1. Ti2Cu3 intermetallic in I4/mmm: r²SCAN bulk modulus 147 GPa
2. LaCu in Pnma: r²SCAN bulk modulus 53 GPa
3. double perovskite MoMgBa2O6: r²SCAN bulk modulus 134 GPa
4. V3N2 in Pmn21: r²SCAN bulk modulus 225 GPa
5. In2AlP3 (indium aluminum phosphide) in Imm2: r²SCAN bulk modulus 75 GPa
6. NiZn3 in I4/mmm: r²SCAN bulk modulus 134 GPa
7. tetragonal Fe2B in I4/mcm: r²SCAN bulk modulus 240 GPa [experiment: bulk modulus 164 GPa]
8. Pd5TlAs (palladium thallium arsenide) in P4/mmm: r²SCAN bulk modulus 152 GPa
9. AgAuO2 (silver gold oxide) in P21/c: r²SCAN bulk modulus 79 GPa
10. Cs3SbS3 in P213: r2SCAN+rVV10 bulk modulus 15 GPa
11. BaPtF6 in R-3: r²SCAN bulk modulus 45 GPa
12. SrHg5 intermetallic in P6/mmm: r²SCAN bulk modulus 32 GPa
13. Ti5CuSb3 (titanium copper antimonide) in P63/mcm: r²SCAN bulk modulus 129 GPa
14. NbNiAs2 (niobium nickel arsenide) in Pnma: r²SCAN bulk modulus 159 GPa
15. ThSi (thorium silicide) in Pnma: GGA-PBEsol bulk modulus 102 GPa
16. Cr4Al in I4/m, no spin: r²SCAN bulk modulus 235 GPa